Calculated properties

Au3Cu2 (space group R-3m), cell parameters taken from Pd3Cu2 by PET-OMAD-S (machine-learned potential) => VRH shear modulus G 55.81 GPa, isotropic Young's modulus in the Voigt–Reuss–Hill (VRH) scheme 157.4 GPa, elastic constant C11 419.7 GPa, elastic constant C12 277.8 GPa, elastic constant C13 217.5 GPa, elastic constant C33 381.8 GPa
CrF6V (space group R-3) by PET-OMat-S (machine-learned potential) => VRH shear modulus G 37.86 GPa, isotropic Young's modulus in the Voigt–Reuss–Hill (VRH) scheme 77.68 GPa, elastic constant C11 65.68 GPa, elastic constant C12 -19.77 GPa, elastic constant C13 23.73 GPa, elastic constant C33 98.42 GPa
Rb3AlF6 (space group I4/m) by PET-MAD-S 1.6 (machine-learned potential) (remark: doubtful: the cell is unstable against strain in DFT) => VRH shear modulus G 7.10 GPa, isotropic Young's modulus in the Voigt–Reuss–Hill (VRH) scheme 20.16 GPa, elastic constant C11 58.15 GPa, elastic constant C12 34.45 GPa, elastic constant C13 29.05 GPa, elastic constant C33 82.12 GPa
C6N4 (space group P21/c) by PET-OMat-S+D3(BJ) (machine-learned potential) => VRH shear modulus G 7.36 GPa, isotropic Young's modulus in the Voigt–Reuss–Hill (VRH) scheme 16.47 GPa, Poisson's ratio ν_H in the Hill approximation 0.120
ordered TiBr2.5I0.5 (space group Amm2) by rVV10 => VRH shear modulus G 9.67 GPa, isotropic Young's modulus in the Voigt–Reuss–Hill (VRH) scheme 24.42 GPa, Poisson's ratio ν_H in the Hill approximation 0.263
TiTa3 (space group Fm-3m) by SevenNet-l3i5 (machine-learned potential) => VRH shear modulus G 15.73 GPa, isotropic Young's modulus in the Voigt–Reuss–Hill (VRH) scheme 45.77 GPa, elastic constant C11 193.4 GPa, elastic constant C12 156.4 GPa, elastic constant C44 14.10 GPa, Poisson's ratio ν_H in the Hill approximation 0.455
Rh2RuSr2 (space group Immm) by PET-OMat-S (machine-learned potential) => VRH shear modulus G 27.50 GPa, isotropic Young's modulus in the Voigt–Reuss–Hill (VRH) scheme 73.43 GPa, Poisson's ratio ν_H in the Hill approximation 0.335, polycrystalline longitudinal elastic wave velocity v_l 3.972 km s⁻¹, transverse acoustic velocity v_T in polycrystalline form 1.977 km s⁻¹, θ_D from elastic constants 233.1 K
CoFe2Ni3Pt2 (space group Pmmm) by EAM (force field) => VRH shear modulus G 54.22 GPa, isotropic Young's modulus in the Voigt–Reuss–Hill (VRH) scheme 148.4 GPa, Poisson's ratio ν_H in the Hill approximation 0.369, polycrystalline longitudinal elastic wave velocity v_l 4.457 km s⁻¹, transverse acoustic velocity v_T in polycrystalline form 2.033 km s⁻¹, θ_D from elastic constants 300.9 K
GaTa2 (space group I4/mmm) by PET-OMat-S (machine-learned potential) => VRH shear modulus G 86.11 GPa, isotropic Young's modulus in the Voigt–Reuss–Hill (VRH) scheme 221.2 GPa, elastic constant C11 237.2 GPa, elastic constant C12 159.9 GPa, elastic constant C13 103.3 GPa, elastic constant C33 333.0 GPa
Cu2O6PbSr3 (space group P-1), P-1 ordering, 44% unlike pairs by DFT (PBEsol) => VRH shear modulus G 51.54 GPa, isotropic Young's modulus in the Voigt–Reuss–Hill (VRH) scheme 133.3 GPa, largest normal-mode wavenumber at the simulation cell's Brillouin-zone center 516.7 cm⁻¹, total-energy difference E − E(ordered C2) 2.722 meV/atom, Poisson's ratio ν_H in the Hill approximation 0.293, polycrystalline longitudinal elastic wave velocity v_l 5.131 km s⁻¹
BeCdHgSe3 (space group P3m1) by MACE-MPA-0 (machine-learned potential) => VRH shear modulus G 15.17 GPa, isotropic Young's modulus in the Voigt–Reuss–Hill (VRH) scheme 41.34 GPa, elastic constant C11 67.70 GPa, elastic constant C12 40.68 GPa, elastic constant C13 34.34 GPa, elastic constant C33 102.7 GPa
Co3Hf2Mn (space group R-3m) by PET-OMat-S (machine-learned potential) => VRH shear modulus G 69.57 GPa, isotropic Young's modulus in the Voigt–Reuss–Hill (VRH) scheme 182.9 GPa, elastic constant C11 273.7 GPa, elastic constant C12 108.9 GPa, elastic constant C13 113.6 GPa, elastic constant C33 260.5 GPa